Calculated properties

Within LAK on r2SCAN geometries, an O atom (bonded to 2 Ga and 2 Zn; 3.98 Å from the defect) at an O vacancy with one H 2.8 Å away (charge -1; as H on metal; the missing O was bonded to 2 Ga and 1 Zn; the metals nearest to the vacant site are Ga at 1.5 Å, Zn at 1.9 Å, Ga at 2.1 Å, Zn at 3.3 Å and Ga at 3.4 Å) in gallium zinc oxide (amorphous, 1 Ga per 1 Zn) (remark: such values missed their lab check; a learned potential made the glass; metals trap two of the electrons) is found to have a ¹⁷O quadrupole coupling constant (C_Q) of 2.75 MHz.
An O atom (bonded to 3 Ga; 3.77 Å from the defect) at interstitial H (charge -1; as a hydroxyl; nearest metals Ga at 2.4 Å, Ga at 2.6 Å, Zn at 2.6 Å, Ga at 2.7 Å and Zn at 2.9 Å) in gallium zinc oxide (amorphous, 5 Ga per 1 Zn) was studied in LAK on r2SCAN geometries (remark: such values missed their lab check; a learned potential made the glass; metals trap two of the electrons; includes a lasting rearrangement of the glass), where its ¹⁷O quadrupole coupling constant (C_Q) equals 5.79 MHz.
Within HSE06 on r2SCAN geometries, an O atom (bonded to 3 In and 1 Zn at 2.05 to 2.28 Å) in indium zinc oxide (amorphous, 5 In per 1 Zn) (defect-free, melt-quenched sample 6) (remark: such values missed their lab check; a learned potential made the glass) is found to have a ¹⁷O quadrupole coupling constant (C_Q) of 2.64 MHz.
An O atom (bonded to 4 In; 3.35 Å from the defect) at an O vacancy with one H 3.8 Å away (charge -1; as H on metal; the missing O was bonded to 3 In; the metals nearest to the vacant site are In at 1.8 Å, In at 1.9 Å, In at 2.2 Å, In at 3.5 Å and In at 3.5 Å) in a-In2O3 was studied in DFT (r2SCAN) (remark: such values missed their lab check; a learned potential made the glass; it may ionize in a larger cell; metals trap two of the electrons, and in HSE06 such forms are almost never as stable as charge +1), where its ¹⁷O quadrupole coupling constant (C_Q) equals 2.06 MHz and its electric field gradient asymmetry parameter equals 0.87.
Within LAK on r2SCAN geometries, an O atom (bonded to 1 In and 2 Ga; 3.24 Å from the defect) at an O vacancy (charge +2; the missing O was bonded to 3 Ga; nearest metals Ga at 1.9 Å, Ga at 2.2 Å, Ga at 2.8 Å, Ga at 3.0 Å and Ga at 3.3 Å) in indium gallium oxide (amorphous, 1 In per 5 Ga) (remark: such values missed their lab check; a learned potential made the glass; includes a lasting rearrangement of the glass) is found to have a ¹⁷O quadrupole coupling constant (C_Q) of 5.60 MHz.
An O atom (bonded to 3 Ga; to 2 Ga and 2 Zn without the defect; 1.74 Å from the defect) at an O vacancy (charge +2; the missing O was bonded to 3 Ga; nearest metals Ga at 2.0 Å, Ga at 2.5 Å, Ga at 3.1 Å, Ga at 3.5 Å and Ga at 3.5 Å) in gallium zinc oxide (amorphous, 2 Ga per 1 Zn) was studied in LAK on r2SCAN geometries (remark: such values missed their lab check; a learned potential made the glass), where its ¹⁷O quadrupole coupling constant (C_Q) equals 4.86 MHz.
Within DFT (r2SCAN), an O atom (bonded to 1 In and 3 Zn at 1.96 to 2.22 Å) in amorphous In-Zn oxide (In:Zn = 1:3) (defect-free, quenched sample 5) (remark: such values missed their lab check; a learned potential made the glass; the sign means little, as η is near 1) is found to have a ¹⁷O quadrupole coupling constant (C_Q) of -1.80 MHz and an electric field gradient asymmetry parameter of 0.97.
An O atom (bonded to 1 Ga and 3 Zn; 3.84 Å from the defect) at interstitial H (charge +1; as a hydroxyl; nearest metals Zn at 2.4 Å, Ga at 2.5 Å, Zn at 2.6 Å, Zn at 2.6 Å and Zn at 2.8 Å) in gallium zinc oxide (amorphous, 1 Ga per 5 Zn) was studied in DFT (r2SCAN) (remark: such values missed their lab check; a learned potential made the glass; includes a lasting rearrangement of the glass), where its ¹⁷O quadrupole coupling constant (C_Q) equals 3.96 MHz and its electric field gradient asymmetry parameter equals 0.15.